When an As_Hf center in monoclinic HfO₂ [P2₁/c, no. 14] is calculated with r2SCAN with HSE06 band edges (remark: this method missed its lab check), the most positive stable charge is 1 e and the lower limit of the stable charge states is -1 e.
We ran transition-state theory on ωB97M-V//r2SCAN+rVV10 on tricarbonyl(trimethylenemethane)ruthenium adsorbed on a full inhibitor layer of benzoic acid (bound by PhCOOH + OH* → C7H5O2* + H2O; 0.7 per nm²) on methylated amorphous SiO2 (a model of SiOCH), with 2.8 Si-CH3 and 1.4 OH per nm² (1.45 nm² cell, gas at 10 Pa) (remark: not checked against measurements; one patch of a glass that a learned potential made; the slab may have a lower form; with estimated vibrations) and found that its base-10 logarithm of the equilibrium fractional coverage of the intact adsorbate at 250 °C, without reactions is -8.2.
When a free-standing 0.39 nm thick (100) film of Pt [Fm-3m, no. 225] (2 atomic layers, 300 K, current along [011]) is calculated with RPBE on rescaled PBEsol geometries (remark: not checked against measurements), the G_ball/W (ΔEF = -0.2 eV) is 6.31 G₀/nm, the G_ball/W (ΔEF = -0.1 eV) is 6.45 G₀/nm, the G_ball/W (ΔEF = +0.1 eV) is 8.66 G₀/nm and the G_ball/W (ΔEF = +0.2 eV) is 7.81 G₀/nm.
We ran ωB97X-D3(BJ) on gaseous W(O)H⁻ (triplet, anion of: hydridooxotungsten) and found that its harmonic vibrational frequency of mode 1 of 3 (ascending order) is 453 1/cm, its harmonic vibrational frequency of mode 2 of 3 (ascending order) is 989 1/cm and its harmonic vibrational frequency of mode 3 of 3 (ascending order) is 1677 1/cm.
We ran r²SCAN on the F_O defect in a-In-Ga-Zn-O with a cation ratio of In:Ga:Zn = 2:1:1 (at an O site originally bonded to Ga at 1.79 Å, Zn at 1.93 Å, In at 2.08 Å, Fermi level at the conduction band minimum, against ½F2 and ½O2) (remark: a learned potential made the glass; not checked against measurements; one site in one model; in a larger cell the conduction band may take its electrons) and found that its formation energy at charge -1 is 1.61 eV.
We ran binary-encounter-Bethe (BEB) theory on Hartree-Fock orbitals with an ωB97M-V threshold on gaseous SO (name: sulfur monoxide) (remark: not checked against measurements) and found that its total cross section for ionization by electron impact at 100 eV is 4.35 Å², its total cross section for ionization by electron impact at 200 eV is 3.55 Å², its total cross section for ionization by electron impact at 500 eV is 2.12 Å² and its total cross section for ionization by electron impact at 1000 eV is 1.30 Å².
When the 180° ferroelectric domain wall parallel to (010) in the polar orthorhombic (Pca2_1) phase of Hf₀.₃₇₅Zr₀.₆₂₅O₂ (with the tetragonal pattern kept and the polar layers in register, one random arrangement of 216 sites) is calculated with r2SCAN+rVV10, the mean bond distance around Zr atoms in the domain interior is 2.159 Å, the mean bond distance around Hf atoms in the domain interior is 2.146 Å, the mean bond length of Zr at the wall is 2.177 Å and the mean bond length of Hf at the wall is 2.161 Å.
When an isolated pair of neutral Cl and Y atoms (lowest electronic state found, classical scattering by the repulsive part of the potential, by centre-of-mass energy) is calculated with scalar-relativistic LDA (remark: not checked against measurements), the σMT(E = 100 eV) is 4.10 Å², the σMT(E = 300 eV) is 2.44 Å², the σMT(E = 1000 eV) is 1.18 Å² and the σMT(E = 3000 eV) is 0.566 Å².
When gaseous NiBr (name: nickel monobromide) is calculated with CCSD(T)//ωB97X-D3(BJ) (remark: not checked against measurements), the vertical ionization potential is 9.09 eV and the vertical electron affinity (VEA) is 1.35 eV.
When AlB2-type ScB₂ (r2SCAN structure) is calculated with GGA-PBEsol, the areal ballistic conductance for transport normal to the (0001) plane is 0.689 ×10¹⁵ S/m², the areal ballistic conductance for transport normal to the (10-10) plane is 0.785 ×10¹⁵ S/m², the areal ballistic conductance for transport normal to the (11-20) plane is 0.781 ×10¹⁵ S/m² and the areal ballistic conductance for transport normal to the (10-11) plane is 0.767 ×10¹⁵ S/m².
We ran r2SCAN+rVV10 on rev-vdW-DF2 geometries on an ordered monolayer of the carboxylic acid C7H6O2 (R-COOH → RCOO* + ½ H2, R = phenyl) on bare Mo(110) surface (remark: this kind of calculation missed its lab check; at one density or more, a carboxylate has bent over, and binds through its carbon too) and found that its packing density with the lowest energy per molecule among 3.58, 4.09 and 4.77 is 3.58 molecules/nm².
We ran r²SCAN on wurtzite AlN with compensating vacancies on 4.17% of the cation sites and compensating vacancies on 4.17% of the N sites (stress-free, Al46N46 cell, uniform polarization reversal through the layered hexagonal structure) and found that its spontaneous polarization Ps (half the switched charge along c) is 115.9 μC/cm².
We ran rev-vdW-DF2 on RhCp adsorbed on Rh(211) (remark: this method missed its lab check) and found that its E_form (ref. Rh(s), CH₄(g), H₂(g)) is 3.76 eV.
We ran scalar-relativistic r2SCAN on a free pair of neutral fluorine and silicon atoms (lowest electronic state found, positive if the Si end is positive) and found that its permanent dipole moment (PDM) at R = 0.35 Å is -3.73 D, its permanent dipole moment (PDM) at R = 0.4 Å is -3.82 D, its permanent dipole moment (PDM) at R = 0.45 Å is -3.84 D, its permanent dipole moment (PDM) at R = 0.5 Å is -3.83 D, its permanent dipole moment (PDM) at R = 0.6 Å is -3.81 D and its permanent dipole moment (PDM) at R = 0.7 Å is -2.84 D.
When Au on Ta's site in amorphous Ta50C25N25 (mean over sites) is calculated with RPBE on r2SCAN geometries (remark: not checked against measurements; a learned potential made the glass; some hops don't start from their lowest state; only 2 sites gave a value; sites were chosen for an easy hop of the host's atom), the vacancy-mediated migration barrier into an adjacent Ta vacancy is 0.07 eV.
When Mo₂Hf [P6₃/mmc, no. 194] (r2SCAN structure) is calculated with GGA-PBEsol, the ⟨vF⟩ is 4.71 ×10⁵ m/s.
When the reaction Ta(NH3)F5* → Ta(NH2)F5* + H* on N-terminated ε-TaN(10-11) is calculated with RPBE//rev-vdW-DF2 (remark: this method puts whole depositions too far uphill; a bond is so stretched that an adsorbate may be little more than its pieces), the ΔE_rxn (species adsorbed separately) is 0.02 eV.
We ran r2SCAN+rVV10 on a La_Mo center in 3R-MoS₂ (remark: this charge state isn't settled) and found that its d_min(La–S), q = -1 is 2.68 Å and its La dopant offset from the lattice site at q = -1 is 0.01 Å.
We ran ωB97M-V//ωB97X-D3(BJ) on dissociative electron attachment to gas-phase CBrI₃ yielding I⁻ and CBrI₂ (remark: not checked against measurements) and found that its minimum energy thermochemically required for the reaction at 0 K is -1.36 eV.
We ran LC-ωPBE-D3(BJ)/SMD//B3LYP-D4 on the aqueous cleavage of the Ga-As bond of GaCl2(H2O)-AsH2 (a cluster model of GaAs) by water (3 further explicit waters, in pure water, hydrolysis) (remark: this method missed its lab check; the change with temperature is unreliable; the metal has fewer neighbors than in many solids, so may react far more easily than its film; the metal may hold too few waters; ωB97M-V's barriers on metals are below measured ones) and found that its decadic logarithm of the Eyring–Polanyi rate per bond in s⁻¹ at 80 °C in neat water is 4.7 and its decadic logarithm of the Eyring–Polanyi rate per bond in s⁻¹ at 160 °C in neat water is 4.5.
We ran r2SCAN+rVV10 on a single Fe atom on free-standing 1H-MoS₂ monolayer with a double O_S substitution at one S column (remark: this method missed its lab check; a site away from the opening is lower) and found that its E_sheet + E_free atom − E_sheet+atom at the most stable site is 1.97 eV, its ΔE at the most stable site vs. bulk Fe is 2.91 eV and its energy relative to an adatom on the pristine sheet at its deepest site is 0.10 eV.
When Mg-doped tetragonal (P42/nmc) HfO₂ with Mg on 3.12% of cation sites and compensating vacancies on 1.56% of O sites (clamped to the polar phase's (001) plane at 0% biaxial strain, in its own lowest orientation, one quasi-random Hf31MgO63 cell) is calculated with HSE06 on r2SCAN+rVV10 geometries (remark: not checked against measurements; the tetragonal cell is distorted, and is tetragonal only on average), the calculated E_gap (counting any defect levels) is 5.79 eV.
When an m-Hf₀.₅Zr₀.₅O₂ (011) slab in vacuum (P21/c, 8 cation layers) (Hf and Zr in alternate planes, with 1 × (O replaced by 2 F) on each face per 38 Å² cell) is calculated with one-shot HSE06 on r2SCAN+rVV10 orbitals and geometries (remark: not checked against measurements; the k-mesh can miss a band edge), the ionisation potential referenced to the higher of the two faces' vacuum levels is 8.99 eV, the ionisation energy I measured to the lower of the slab's two vacuum levels is 8.96 eV, the E_vac − E_CBM at the surface with the higher vacuum level is 3.44 eV, the depth of the conduction band minimum below the lower of the two surface vacuum levels is 3.41 eV and the calculated E_gap (counting any surface states) is 5.55 eV.
When the reaction [C2H5O]* + Mo(NtBu)2(NMe2)2 → NMe2* + [C2H5O]Mo(NtBu)2(NMe2) (Mo(NtBu)2(NMe2)2 = bis(tert-butylimido)bis(dimethylamido)molybdenum) at a full inhibitor layer of ethanol (bound by EtOH → C2H5O* + ½ H2; 6.7 per nm²) on pristine TiN(100) (1.78 nm² cell) is calculated with r2SCAN+rVV10 (remark: not checked against measurements; from a constrained structure, not a true saddle), the apparent barrier (transition state vs. separated reactants) is 4.00 eV and the activation barrier from the adsorbed state is 4.65 eV.
We ran r2SCAN+rVV10 on P21/c Hf₀.₅Zr₀.₅O₂ with 6.25% of the cations replaced by Sr, charge-balanced by O vacancies at 3.12% site concentration (clamped to the polar phase's (001) plane at -2% biaxial strain, in its own lowest orientation, one quasi-random Hf15Zr15Sr2O62 cell) and found that its Q_Bader(Sr), mean is 1.59 e, its Q_Bader(Hf), mean is 2.71 e, its Q_Bader(Zr), mean is 2.66 e and its Q_Bader(O), mean is -1.35 e.
When the reaction Sc(Me2amd)* + 2 F* → Sc vacancy + ScF2(Me2amd)(g) (Me2amd = N,N'-dimethylacetamidinate) at a top Sc atom (originally bonded to 5 F) on ScF₃(100), fivefold site (1.62 nm² cell) is calculated with rev-vdW-DF2//r2SCAN+rVV10 (remark: not checked against measurements; the vacancy's form may be peculiar to r2SCAN+rVV10), the energy change on desorption of the etch product is 5.06 eV.
When the etch step (*N)SiF3 + COF2(g) → *N(COF) + SiF4(g) (COF2 breaking the last Si-N back bond; once the site has reacted with 2 HF) on Si₃N₄ (amorphous, surface F: 4.3 nm⁻², surface NH: 4.3 nm⁻²) (at the Si that starts bonded to F at 1.57, F at 1.58, F at 1.58 and N at 1.67 Å, whose 1.67 Å bond breaks, 1.16 nm² cell) is calculated with r2SCAN+rVV10 (remark: one patch of a glass that a learned potential made; one site of one small amorphous model; the surface is metastable, as it has a lower form), the slab valence band maximum (VBM) including surface states, relative to vacuum, before reaction is -6.19 eV, the vacuum-referenced lowest unoccupied eigenvalue of the slab prior to the step is -1.97 eV, the change in surface-normal dipole per cell at the TS vs. the pre-reaction surface (outward positive) is -0.25 e Å and the transition-state Hirshfeld charge of the reacting nitrogen atom is -0.27 e.
When planar-constrained hexagonal h-GaN with 25% of the cations replaced by Lu (stress-free, one quasi-random Ga36Lu12N48 cell) is calculated with r2SCAN+rVV10, the V per cation is 24.20 Å^3 and the c/a lattice parameter ratio is 1.354.
When an isolated pair of neutral F and Sr atoms (lowest electronic state found, head-on collision, by centre-of-mass energy) is calculated with scalar-relativistic PBE0 (remark: not checked against measurements), the minimum interatomic separation R_min in a collision at 1000 eV is 0.4436 Å and the minimum interatomic separation R_min in a collision at 3000 eV is 0.2895 Å.
When gaseous CrCp⁻ (septet, anion of: (cyclopentadienyl)chromium) is calculated with ωB97M-V//ωB97X-D3(BJ) (remark: the quintet is spin-contaminated, so the true gap may differ much), the ΔE_elec (quintet minus septet) is 0.31 eV.
When the gas-phase reaction GeFCl3 → GeCl3 + F is calculated with r2SCAN-D4//PBE0-D3(BJ), the enthalpy of bond dissociation at 298 K is 487.0 kJ/mol.
When one Cr atom on free-standing monolayer 1H-WS2 with two S vacancies, one in each face and as close as they can be is calculated with RPBE on r2SCAN+rVV10 geometries (remark: the same calculation in r2SCAN+rVV10 missed its lab check), the E_sheet + E_free atom − E_sheet+atom at the most stable site is 1.84 eV, the energy at the top of the pass-through barrier, relative to the atom far from the sheet is 1.57 eV, the energy relative to an adatom on the pristine sheet at its deepest site is -1.29 eV and the ETS for penetration vs. adatom on the pristine sheet is 2.11 eV.